DFT results

amorphous SiO2 with an amorphous Al2O3 overlayer, O vacancy (charge 0; 5.2 Å into the amorphous Al2O3 from the interface; nearest its centre are Al at 1.9 Å, Al at 2.1 Å and Al at 2.1 Å) in a stack by PBEsol on HSE06 geometries (remark: atoms' shifts narrowly missed their lab check; one small model of the interface) -> defect-induced initial-state Al 2p core-level shift for one atom 1.9 Å from the defect center -0.08 eV, defect-induced initial-state Al 2p binding-energy shift for one atom 2.1 Å from the defect center (lower-valued of 2 site types at that distance) -0.18 eV, change in Al 2p binding energy on introducing the defect (initial-state model, single atom, higher in value of 2 kinds of site 2.1 Å from the defect centre) 0.02 eV, defect-induced initial-state Al 2p core-level shift for one atom 2.3 Å from the defect center 0.04 eV, defect-induced initial-state O 1s core-level shift for one atom 2.5 Å from the defect center 0.05 eV, defect-induced initial-state O 1s binding-energy shift for one atom 2.6 Å from the defect center (lower-valued of 2 site types at that distance) 0.00 eV